{"formula": "YSc3Ni4", "sg": "R-3m", "case": "(10-10) surface, 5.1 Å film", "xc": "GAM", "remark": "doubtful: it includes the strain energy of another functional's geometry", "surface energy [J/m²]": 1.7}
{"formula": "ZrPdAs2", "sg": "P4/nmm", "case": "(100) slab, d_slab = 5.8 Å", "xc": "HSE06", "remark": "doubtful: it includes the strain energy of another functional's geometry", "surface energy [J/m²]": 1.4}
{"formula": "TlHgCl", "sg": "P4/nmm", "case": "(100) slab, d_slab = 6.5 Å", "xc": "WC", "remark": "doubtful: it includes the strain energy of another functional's geometry", "surface energy [J/m²]": 0.2}
{"formula": "Cu4ScP2", "sg": "R-3m", "case": "(11-20) slab, d_slab = 9.8 Å", "xc": "PBEsol", "surface energy [J/m²]": 1.3}
{"formula": "Na2KP", "sg": "Pmmn", "case": "(100) slab, d_slab = 9.8 Å", "xc": "r²SCAN+rVV10", "surface energy [J/m²]": 0.5}
{"formula": "CoZr2Si2", "sg": "C2/m", "case": "(010) slab, d_slab = 5.8 Å", "xc": "PBEsol", "surface energy [J/m²]": 2.6}
{"formula": "ordered InTe0.5S0.5", "sg": "Pmn21", "case": "(110) slab, d_slab = 15.6 Å", "xc": "rMS-RPBEl", "remark": "doubtful: it includes the strain energy of another functional's geometry", "surface energy [J/m²]": 0.1}
{"formula": "Y6P5As", "sg": "C2/m", "case": "(010) surface, 11.9 Å film", "xc": "HSEsol", "remark": "doubtful: it includes the strain energy of another functional's geometry", "surface energy [J/m²]": 1.7}
{"formula": "LaCa4Se5", "sg": "I4/mmm", "case": "(110) slab, d_slab = 8.9 Å", "xc": "vdW-DF", "remark": "doubtful: it includes the strain energy of another functional's geometry", "surface energy [J/m²]": 0.5}
{"formula": "CsHgBiF6", "sg": "P312", "case": "(11-20) surface, 9.4 Å film", "xc": "PBEsol", "surface energy [J/m²]": 0.2}
{"formula": "Ta", "sg": "Im-3m", "case": "(311) slab, d_slab = 3.5 Å", "xc": "LDA", "remark": "doubtful: it includes the strain energy of another functional's geometry", "surface energy [J/m²]": 3.1, "experiment": "Ta (bcc, Im-3m): mean surface energy = 2.8 J/m²"}
{"formula": "UBi2", "sg": "P4/nmm", "case": "(100) surface, 8.8 Å film", "xc": "PBEsol", "remark": "not the ground state", "surface energy [J/m²]": 0.9}
{"formula": "AuLaO", "sg": "P4/nmm", "case": "(101) slab, d_slab = 3.5 Å", "xc": "r2SCAN", "surface energy [J/m²]": 0.7}
{"formula": "MgC2", "sg": "P42/mnm", "case": "(100) surface, 3.9 Å film", "xc": "PBEsol", "surface energy [J/m²]": 1.1}
{"formula": "SnAu2SrS4", "sg": "I222", "case": "(010) slab, d_slab = 11.4 Å", "xc": "PBEsol+D3", "remark": "doubtful: it includes the strain energy of another functional's geometry", "surface energy [J/m²]": 0.7}
{"formula": "Ni2Y2Te", "sg": "P-6m2", "case": "(11-20) slab, d_slab = 8.0 Å", "xc": "MS1", "remark": "doubtful: it includes the strain energy of another functional's geometry", "surface energy [J/m²]": 1.1}
{"formula": "Ga2LaSr", "sg": "P21/m", "case": "(010) slab, d_slab = 6.5 Å", "xc": "r²SCAN+SOC", "remark": "doubtful: it includes the strain energy of another functional's geometry", "surface energy [J/m²]": 0.8}
{"formula": "ordered Cd0.8Zn0.2S0.8Te0.2", "sg": "R3m", "case": "(11-20) slab, d_slab = 8.3 Å", "xc": "Stillinger-Weber (force field)", "surface energy [J/m²]": 0.8}
{"formula": "PtNp", "sg": "Cmcm", "case": "(010) slab, d_slab = 10.3 Å", "xc": "PBEsol", "surface energy [J/m²]": 1.3}
{"formula": "Cu2Pd5Ti", "sg": "I4/mmm", "case": "(100) slab, d_slab = 5.9 Å", "xc": "HSE06", "remark": "doubtful: it includes the strain energy of another functional's geometry", "surface energy [J/m²]": 1.7}
{"formula": "ordered InP0.5As0.5", "sg": "P-6m2", "case": "(11-20) slab, d_slab = 5.8 Å", "xc": "r2SCAN", "surface energy [J/m²]": 0.6}
{"formula": "AlZnSbTe", "sg": "R3m", "case": "(11-20) slab, d_slab = 6.5 Å", "xc": "LAK", "remark": "doubtful: it includes the strain energy of another functional's geometry", "surface energy [J/m²]": 0.5}
{"formula": "TiMn2Pt3", "sg": "Cmmm", "case": "(010) surface, 17.7 Å film", "xc": "r2SCAN", "remark": "not the ground state; doubtful", "surface energy [J/m²]": 2.0}
{"formula": "BaAg2Bi2", "sg": "P4/nmm", "case": "(100) surface, 9.9 Å film", "xc": "optB88-vdW", "remark": "doubtful: it includes the strain energy of another functional's geometry", "surface energy [J/m²]": 0.6}